surface-hydroxylated m-HfO2(-111) (2.3 OH_t and 2.3 OH_br per nm²), Cl atom (bonded to B, and to Hf of the surface; one of 2 alike) of intact adsorbed BCl3, at a coverage of 0.76/nm²
functional: r²SCAN ΔSCF on r²SCAN+rVV10 geometries
remark: its lab check passed, but had no case like this; a bond of the surface opens
Cl 2p3/2 binding energy (referenced to the vacuum level of the adsorbate-free surface, calibrated to one measured line): 204.14 eV

bare Ru(0001), Cl atom (bonded to 3 Ru of the surface; one of 3 alike) of reacted PCl3 (split into P (on Ru) and 3 × Cl (on Ru)), coverage 0.99 per nm²
functional: PBEsol ΔSCF on r²SCAN+rVV10 geometries
remark: its lab check passed, but had no case like this; other products may be lower
Cl 2p3/2 core-level binding energy relative to E_F (calibrated against one experimental peak): 198.92 eV

H-terminated Si(111) (one H per top-layer Si atom), Cl atom (in ClMoO2; bonded to Mo) of the adsorbed product of the step Si-H* + MoO2Cl2 → Si-MoO2Cl* + HCl, at a coverage of 0.87/nm²
functional: HSE06 ΔSCF on r²SCAN+rVV10 geometries
remark: its lab check passed, but had no case like this; the product may have lower forms; less sure, as electrons probably drifted into a level that the hole pulls down
Cl 2p3/2 binding energy (referenced to the vacuum level of the adsorbate-free surface, calibrated to one measured line): 204.19 eV

hydroxylated α-Al2O3(0001) surface with 15.3 bridging OH groups per nm², Cl atom (bonded to Si; accepting 2 H bonds from O; one of 2 alike) of intact adsorbed Si2Cl6, at a coverage of 0.73/nm²
functional: PBEsol ΔSCF on r²SCAN+rVV10 geometries
remark: its lab check passed, but had no case like this; partly dissociated, with a bond stretched by over 18%; a bond of the surface opens
Cl 2p3/2 binding energy (referenced to the vacuum level of the adsorbate-free surface, calibrated to one measured line): 202.28 eV

F-covered α-cristobalite SiO2(101) (F coverage = 4.9 nm⁻²), Cl atom (bonded to Zr; one of 4 alike) of intact adsorbed ZrCl4, at a coverage of 0.61/nm²
functional: HSE06 ΔSCF on r²SCAN+rVV10 geometries
remark: its lab check passed, but had no case like this
Cl 2p3/2 binding energy (referenced to the vacuum level of the adsorbate-free surface, calibrated to one measured line): 205.24 eV